Simulation summary

triclinic C$_{30}$H$_{24}$Cl$_6$N$_4$O$_8$Zn$_2$ in P$\bar{1}$ was studied in r2SCAN+rVV10, where its nearest neighbours (H–C) equals 1.08 Å, its nearest neighbours (C–O) equals 1.25 Å, its nearest neighbours (N–C) equals 1.32 Å, its nearest neighbours (C–C) equals 1.38 Å, its nearest neighbours (C–Cl) equals 1.73 Å and its nearest neighbours (Zn–O) equals 1.95 Å.

orthorhombic NiTeO$_4$ in Imma was studied in r2SCAN+U+rVV10 shifted to the HSE06 gap, where its refractive index at 589 nm (along a) equals 2.01, its refractive index at 589 nm (along b) equals 2.02 and its refractive index at 589 nm (along c) equals 1.83.

Within r2SCAN+rVV10 shifted to the HSE06 gap, triclinic C$_{38}$H$_{34}$N$_6$O$_2$ in P$\bar{1}$ is found to have a refractive index at 589 nm (at 22° from b) of 1.58, a refractive index at 589 nm (at 41° from c) of 1.93 and a refractive index at 589 nm (at 43° from a) of 2.77.

Within r2SCAN, orthorhombic Au$_2$GaBi in Pmmn is found to have a nearest neighbours (Au–Ga) of 2.65 Å and a nearest neighbours (Au–Bi) of 3.00 Å.

monoclinic FeCuSb$_6$ in C2/m was studied in r2SCAN, where its nearest neighbours (Fe–Sb) equals 2.52 Å and its nearest neighbours (Cu–Sb) equals 2.62 Å.

Within r2SCAN, cubic Mn$_9$Co$_7$ in Pm$\bar{3}$m is found to have a states at the Fermi level per eV per atom of its element (Mn 3d) of 0.46 and a states at the Fermi level per eV per atom of its element (Co 3d) of 0.60.

trigonal K$_2$MoF$_6$ in P$\bar{3}$m1 was studied in r2SCAN+SOC, where its spin magnetisation equals 0.17 T.

Within r2SCAN+rVV10 shifted to the HSE06 gap, rhombohedral K$_2$YGaBr$_6$ in R3 is found to have an onset of direct absorption at 1 per μm of 4.13 eV, a calculated onset above band gap of 0.07 eV, an onset of direct absorption at 10 per μm of 4.29 eV, a direct absorption at 589 nm of 0.00 per μm and an efficiency of an ideal solar cell 0.5 μm thick by direct absorption of 0.0 %.

Within r2SCAN+rVV10, trigonal Sr$_2$LaSe$_3$ in P$\bar{3}$m1 is found to have a nearest neighbours (La–Se) of 3.07 Å and a nearest neighbours (Sr–Se) of 3.09 Å.

Within GW (G0W0@r2SCAN), triclinic FeB$_2$O$_4$ in P$\bar{1}$ is found to have a calculated least direct gap of 3.11 eV, a calculated band gap with spin-orbit coupling of 3.10 eV, a quasiparticle weight at valence top of 0.65 and a quasiparticle weight at conduction bottom of 0.65.

Within HSE06, monoclinic RaCr$_5$Se$_8$ in C2/m is found to have a calculated band gap of 0.00 eV.

Within r2SCAN+rVV10, monoclinic TlCa$_2$PuCl$_8$ in P2/m is found to have a magnetic moment of 0.42 μB/atom.

Within r2SCAN, Cr2NiRh5 in I4/mmm is found to have a mean Bader basin volume (Cr) of 9.7 Å³, a mean Bader basin volume (Ni) of 11.4 Å³ and a mean Bader basin volume (Rh) of 15.1 Å³.

orthorhombic Mg$_5$Rh$_6$As in Immm was studied in r2SCAN, where its nearest neighbours (Rh–As) equals 2.54 Å and its nearest neighbours (Mg–Rh) equals 2.62 Å.

orthorhombic K$_2$PtO$_2$ in Cmc2$_1$ was studied in r2SCAN shifted to the HSE06 gap, where its onset of direct absorption at 1 per μm equals 3.77 eV, its calculated onset above band gap equals 0.25 eV, its onset of direct absorption at 10 per μm equals 4.61 eV, its direct absorption at 589 nm equals 0.00 per μm and its efficiency of an ideal solar cell 0.5 μm thick by direct absorption equals 0.4 %.

Within HSE06, monoclinic RaMn(SO$_4$)$_2$ in C2/m is found to have a calculated least direct gap of 5.86 eV and a calculated band gap with spin-orbit coupling of 5.69 eV.

tetragonal Co$_5$Sn$_7$ in I4mm was studied in r2SCAN, where its elastic constant (C11) equals 200 GPa, its elastic constant (C12) equals 74.1 GPa, its elastic constant (C13) equals 41.2 GPa, its elastic constant (C33) equals 178 GPa, its elastic constant (C44) equals 53.8 GPa and its elastic constant (C66) equals 86.3 GPa.

Within r2SCAN, hexagonal Y$_2$Pd$_6$As$_3$ in P$\bar{6}$2m is found to have a shear modulus of 35.9 GPa, a Young's modulus of 98.4 GPa, a Poisson ratio of 0.37, a density of 8.60 g/cm³, a hydrostatic bulk modulus of 125 GPa and a universal anisotropy index of 0.02.

Within r2SCAN, hexagonal TiNb$_2$AlB$_8$ in P6/mmm is found to have a mean interband ε2 from 800 to 2500 nm of 29.

Within r2SCAN, monoclinic Hf$_4$Rh$_5$Pt in C2/m is found to have a reflectance (450 nm) of 46 %, a reflectance (550 nm) of 51 %, a reflectance (633 nm) of 52 % and a reflectance (650 nm) of 52 %.

Within r2SCAN, rhombohedral BaCaPd$_2$ in R$\bar{3}$m is found to have an interband ε2 (0.5 eV) of 30, an interband ε2 (0.75 eV) of 40, an interband ε2 (1 eV) of 30, an interband ε2 (1.25 eV) of 24, an interband ε2 (1.5 eV) of 19 and an interband ε2 (2 eV) of 9.9.

Sc4SbPTe2 in P2/m was studied in r2SCAN, where its elastic constant (C11) equals 134 GPa, its elastic constant (C12) equals 40.3 GPa, its elastic constant (C13) equals 49.4 GPa, its elastic constant (C22) equals 135 GPa, its elastic constant (C23) equals 48.7 GPa and its elastic constant (C33) equals 122 GPa.

Within r2SCAN+rVV10, monoclinic AlTeSe$_4$ in P2/m is found to have a states at the Fermi level of 0.30 per eV per atom.

Within r2SCAN+U, FeRuO4 in I41md is found to have an electrons per atom (filled shells, Fe 3d) of 5.6, a band centre from the valence band top (filled shells, Fe 3d) of -6.32 eV, an electrons per atom (filled shells, Ru 4d) of 5.6, a band centre from the valence band top (filled shells, Ru 4d) of -4.57 eV, an electrons per atom (filled shells, O 2p) of 4.9 and a band centre from the valence band top (filled shells, O 2p) of -3.82 eV.